Calculated properties

formula	space group	theory	remark	highest phonon wavenumber at q = 0 (without LO–TO splitting) [cm-1]
Ar2BiScF6	#225	r2SCAN	without LO-TO splitting	557